Calculated properties

[DFT-r2SCAN] Ag3GeS4 (space group Pmn21): near-Fermi-level density of states (DOS, window half-width ≈ 0.4 eV) = 0.595 states/eV per atom
[DFT-HSE06] TiCoSn (space group P63/mmc), (11-20) surface, 8.8 Å film: near-Fermi-level density of states (DOS, window half-width ≈ 0.2 eV) = 0.589 states/eV per atom
[SevenNet-l3i5 (machine-learned potential)] RuCo2Ni3Cu2 (space group #12): transverse wave speed cT in a polycrystalline solid = 2.870 km s⁻¹, Debye temperature ΘD from the average sound velocity = 425.1 K
[DFT-r2SCAN] Y2PtTe(11-20) (space group #160), 12.4 Å thick film: avg. NN distance rNN = 2.845 Å, film thickness measured between the outermost atomic centers = 10.92 Å, shortest interatomic contact = 2.677 Å
[DFT-HSE06] Au5Sn (space group R32), Ni substituting for Sn, 1 in 4 (remark: doubtful: it includes the strain energy of another functional's geometry): energy of substitution = 1.1 eV
[AM05] RuIrNi2Al4 (space group #166), neutral Al(Ir), 32-atom supercell, referenced to the pure elements (remark: doubtful: it includes the strain energy of another functional's geometry): formation energy = 2.2 eV
[DFT-r2SCAN] Fe2Ni9Zn (space group #123): near-Fermi-level density of states (DOS, window half-width ≈ 0.4 eV) = 0.582 states/eV per atom, spin polarization near the Fermi level = -48.52 %, maximum spin magnetic moment on a single atom = 3.167 μ_B
[rMS-RPBEl] BaAg2HfSe4(001) (space group #23), 8.5 Å thick film (remark: doubtful: it includes the strain energy of another functional's geometry): surface energy σ = 0.1 J/m2
[DFT-r2SCAN] Ti2AgCu3(11-20) (space group #156), 8.1 Å thick film: surface energy σ = 1.3 J/m2
[PET-OMAD-S+D3(BJ) (machine-learned potential)] Zr2TeSe3 (space group Pmn21): formation energy = -1.2 eV atom⁻¹
[rVV10] HfTiSnS6 (space group #8), 2D form, 2 layers thick: electron effective mass m* = 0.61 mₑ
[BEEF-vdW] Au2Cu2SnBi (space group I4mm), (100) surface, 8.4 Å film: WF = 4.6 eV
[DFT-r2SCAN] K2S2O5 (space group P21/m), H substituting for O (site 1 of 3), 1 in 20: energy of substitution = 3.6 eV
[DFT-HSE06] TaV2Ge6 (space group #21): near-Fermi-level density of states (DOS, window half-width ≈ 0.4 eV) = 0.322 states/eV per atom
[r²SCAN+SOC] ordered InP0.4As0.6 (space group #5), Te(P), substitution level 1/6: energy of substitution = 0.8 eV
[DFT (LDA)] HgB2SnO6 (space group #148) (remark: doubtful: it includes the strain energy of another functional's geometry): formation energy = -2.0 eV atom⁻¹